{"formula": "SrLaNi4Si2", "sg": "P-6m2", "xc": "r2SCAN", "atomic volume [Å^3/atom]": 17.9}
{"formula": "Ac3Zn2CoO9", "sg": "P-3m1", "xc": "r²SCAN+U", "magnetic moment [μ_B/atom]": 0.00}
{"formula": "KH4F5", "sg": "I41/a", "xc": "r2SCAN", "V_zz at the K nucleus [×10²¹ V/m²]": -0.26, "(V_xx − V_yy)/V_zz at the K site": 0.00, "K quadrupolar coupling constant C_Q (absolute value) [MHz]": 0.378, "highest K NQR frequency [MHz]": 0.189, "V_zz at the H nucleus [×10²¹ V/m²]": 2.86, "(V_xx − V_yy)/V_zz at the H site": 0.01}
{"formula": "triclinic GaSe2", "sg": "P1, no. 1", "xc": "r²SCAN+rVV10", "elastic constant C45 [GPa]": -0.8, "elastic constant C46 [GPa]": -6.5, "elastic constant C56 [GPa]": -7.7}
{"formula": "hexagonal Cs3V2Cl9", "sg": "P63/mmc, no. 194", "xc": "r²SCAN+U+rVV10", "VB1–VB2 splitting in the spin channel of the VBM [eV]": 0.03}
{"formula": "Tl3Ca2Cl7", "sg": "Cmmm", "xc": "r²SCAN+rVV10", "atomic volume [Å^3/atom]": 29.2}
{"formula": "Ba2Zn4GaSn3", "sg": "P-4m2", "xc": "r2SCAN", "CIE L*": 78, "CIELAB a* (+ red, − green)": -1, "yellowness (b*)": -4, "C* (CIELAB color)": 4}
{"formula": "tetragonal Ag2AlBSe4", "sg": "I-4, no. 82", "xc": "r2SCAN", "electron mass m* in the basal (ab) plane [mₑ]": 0.17, "effective electron mass in the c direction [mₑ]": 0.16}
{"formula": "monoclinic Rb3PuF6", "sg": "P21/c, no. 14", "xc": "r²SCAN shifted to the HSE06 gap", "direct absorption edge (α = 1 μm⁻¹) [eV]": 5.80, "theoretical onset energy in excess of the band gap E_g [eV]": 2.31, "direct absorption edge (α = 10 μm⁻¹) [eV]": 6.14, "direct absorption coefficient at 589 nm [per μm]": 0.00, "ideal PCE at 0.5 μm absorber thickness (direct transitions only) [%]": 0.0}
{"formula": "monoclinic Hf2Ti5In5", "sg": "C2/m, no. 12", "xc": "r2SCAN", "Hf-5d N(E_F) per eV per Hf atom": 0.53, "Ti-3d N(E_F) per eV per Ti atom": 0.74, "In-5s N(E_F) per eV per In atom": 0.013, "In-5p N(E_F) per eV per In atom": 0.18}
{"formula": "monoclinic Ac5O4(SeO3)2Cl3", "sg": "C2/m, no. 12", "xc": "r2SCAN", "NN Se–O separation [Å]": 1.68, "NN Ac–O separation [Å]": 2.47, "NN Cl–O separation [Å]": 3.17, "NN Ac–Cl separation [Å]": 3.18}
{"formula": "TlSn(SO4)2", "sg": "R-3", "xc": "r2SCAN", "atomic volume [Å^3/atom]": 15.0}
{"formula": "tetragonal Zr2RuAg", "sg": "P4/mmm, no. 123", "xc": "r2SCAN", "heat of formation [eV/atom]": -0.32}
{"formula": "orthorhombic Hf7B6C3", "sg": "Cmmm, no. 65", "xc": "r2SCAN", "ε_2^inter(3 eV)": 15, "ε_2^inter(5 eV)": 7.7}
{"formula": "triclinic Ag4Al3", "sg": "P-1, no. 2", "xc": "r2SCAN", "shear modulus of elasticity [GPa]": 36.0, "elastic modulus [GPa]": 96.8, "transverse contraction ratio": 0.35, "ρ_calc [g/cm3]": 7.43, "bulk modulus under hydrostatic loading [GPa]": 103, "universal anisotropy index A^U": 1.1}
{"formula": "tetragonal CaPt3Si", "sg": "I4mm, no. 107", "xc": "r2SCAN", "V_zz at the Ca nucleus [×10²¹ V/m²]": 1.74, "(V_xx − V_yy)/V_zz at the Ca site": 0.00, "Ca quadrupolar coupling constant C_Q (absolute value) [MHz]": 1.72, "highest Ca NQR frequency [MHz]": 0.368, "V_zz at the Si nucleus [×10²¹ V/m²]": -4.00, "(V_xx − V_yy)/V_zz at the Si site": 0.00}